Calculated properties

Sb substituting for Si at the coincidence interface of C54 TiSi2(001) with Ru(0001), area per solute atom 0.79 nm², surface unit cell ratio 1:3, rotation angle 29.9°, Ru strain 2% and 1.4%, axis convention a < b < c; r2SCAN (remark: not checked against measurements; an idealized interface, with no sites tried inside the Ru; the conductor would break within itself first); free-surface segregation energy from a substitutional site in bulk TiSi2 (negative if bound) (solute on the TiSi2 fracture surface) -1.62 eV